Crystal  Symmetry  Case  Functional  Remark  Result
1.4×10²¹ cm⁻³ Mg-doped InAlP2 (P-4m2 host, Al-site dopant fraction 12.5%)  -  atomically ordered alloy, neutral dopants on a regular lattice, r2SCAN cell of the dopant-free crystal, SOC off  HSE06 on r²SCAN geometries  not checked against measurements  ε_v − ε_F 0.271 eV; depth of the Fermi level below the CBM 2.524 eV
monoclinic HfO2  #14  Ag(i) center, charge 0, spin 1/2, about C1 symmetry, nucleus: O with 3 Hf at 2.15 to 2.16 Å and 1 Ag at 2.18 Å, 2.18 Å from the atom with the most spin  HSE06  this charge is never the stable one  smallest-magnitude principal value of the ¹⁷O hyperfine tensor -15.3 MHz; intermediate-magnitude principal value of the ¹⁷O hyperfine tensor -15.5 MHz; oxygen-17 hyperfine interaction tensor eigenvalue farthest from zero -55.0 MHz; core correction A_1c to the ¹⁷O Fermi-contact hyperfine coupling 10.9 MHz
beta-Ga2O3  C2/m  C on O's site next to Mg on Ga's site, charge 0, spin 1/2, on the O site with 3 Ga at a mean 1.91 Å and the Ga site with 6 O at a mean 2.00 Å, about C1 symmetry, nucleus: Ga with 3 O at 1.83 to 1.89 Å and 1 C at 1.93 Å, 1.93 Å from the atom with the most spin  HSE06  the isotropic part lacks core polarization  smallest-magnitude principal value of the ⁶⁹Ga hyperfine tensor -81.1 MHz; ⁶⁹Ga A-tensor eigenvalue of intermediate magnitude -107 MHz; largest-magnitude principal value of the ⁶⁹Ga hyperfine tensor -113 MHz
a Ga vacancy near the interface of Al2O3 on As-terminated In0.5Ga0.5As(001)  -  5.4 Å into the In0.5Ga0.5As from interface 1, the upper As-terminated (001) face of In0.5Ga0.5As against Al2O3, at a site bonded to 4 As, Fermi level at the VBM of In0.5Ga0.5As, against α-Ga  HSE06  one site in one model; the defect moves or rebonds away from this site; not converged with the cell's size; a hybrid's energy for a metal is a doubtful reference; not checked against measurements  formation energy of the defect with charge q = 0 3.13 eV